Simulation summary

TiMo (space group Cmmm, no. 65), (010) facet, film thickness 21.0 Å by GGA-PBE -> surface energy γ 2.18 J/m2
InGaSe₂ (space group P6₃mc, no. 186), two-dimensional structure, 4-layer-thick film by PBE+D3(BJ) (remark: doubtful) -> ionization potential 4.95 eV